hydroxylated monoclinic ZrO2(-111), with 2.3 terminal OH, 2.3 bridging OH and 2.3 H2O per nm², reaction O-H* + Zr(NMe2)4 → O-Zr(NMe2)3* + HNMe2 (first ligand exchange), 1.33 nm² cell | HSE06-D3(BJ)//r2SCAN+rVV10 (remark: r2SCAN+rVV10 missed its lab check on barriers; a barrierless path may exist; a lower path may exist; includes a rearrangement after desorption; other bonds change too) | overall activation energy, largest rise from any state to a later one, with desorption included: 0.03 eV
inward diffusion of B at the Si-terminated hexagonal MoSi2(10-11) surface, 1.4 B atoms/nm², from its most stable site on the surface to that up to 2.15 Å deep | rev-vdW-DF2 (remark: not checked against measurements) | overall activation energy (no ZPE): 1.19 eV | ZPE-corrected barrier minus uncorrected barrier: -0.04 eV | attempt frequency at 300 °C: 8.9e+12 s⁻¹
amorphous HfO$_2$ (6.7 F nm⁻²), ligand transfer F* + HI → I* + HF, which hands I to a top Hf atom (originally bonded to 5 F and 1 O), simulation cell with a 1.19 nm² cross-section parallel to the surface | rev-vdW-DF2//r2SCAN+rVV10 (remark: r2SCAN+rVV10 missed its lab check on barriers; a more strongly bound state lies off this path; one patch of a glass that a learned potential made; the barrier may be largely the molecule's release from another site; the products lie above the transition state; the saddle covers only part of the step; the surface is metastable, as it has a lower form) | overall energy barrier, desorption included (largest energy rise from any state to any later state): 0.82 eV
outward diffusion of H at the Si/Ti-terminated C54-TiSi2(131) surface, axes a < b < c, the most weakly bound atom of an adsorbed layer of 9.5 H atoms/nm² (7 per cell), with the others left on the surface, from its most stable site up to 2.15 Å deep to that on the surface | BEEF-vdW on rescaled rev-vdW-DF2 geometries (remark: not checked against measurements) | overall activation energy (no ZPE): 0.18 eV
(010) surface of fluorinated β-Ga$_2$O$_3$, 11.6 F atoms/nm², ligand transfer F* + Hhfac → hfac* + HF, which hands hfac to a top Ga atom (originally bonded to 3 F and 2 O), simulation cell with a 1.37 nm² cross-section parallel to the surface | ωB97M-V//r2SCAN+rVV10 (remark: r2SCAN+rVV10 missed its lab check on barriers; a lower path may exist; a more strongly bound state lies off this path; the surface is metastable, as it has a lower form) | overall energy barrier, desorption included (largest energy rise from any state to any later state): 0.86 eV
outward migration of F at the δ-Ni$_2$Si(100) surface with Ni termination, b shortest, c longest (b < a < c), F layer of 9.6 nm⁻², 5 per cell, least tightly bound atom from its most stable site at depth ≤ 2.15 Å to its most stable site on the surface, with the others still on the surface | r2SCAN+rVV10 on rescaled rev-vdW-DF2 geometries (remark: not checked against measurements; the layer reconstructs the surface, and other reconstructions may be lower; a whole plane shifted sideways, so it may depend on the slab's size; the saddle leads to a state with another adatom moved) | overall activation energy (no ZPE): 0.23 eV
InF3(01-12), ligand transfer F* + SiHCl(CH3)2 → Cl* + SiHF(CH3)2, which hands Cl to a top In atom (originally bonded to 6 F), 1.17 nm² cell | r2SCAN+rVV10 (remark: this method missed its lab check on barriers; a more strongly bound state lies off this path) | overall energy barrier, desorption included (largest energy rise from any state to any later state): 0.49 eV
α-AlF3(01-12) at its fivefold site, ligand transfer F* + CCl4 → Cl* + CFCl3, which hands Cl to a top Al atom (originally bonded to 5 F), 1.92 nm² cell | r2SCAN+rVV10 (remark: this method missed its lab check on barriers; the ligand ends on another atom; the saddle may be that of another motion) | overall energy barrier, desorption included (largest energy rise from any state to any later state): 0.78 eV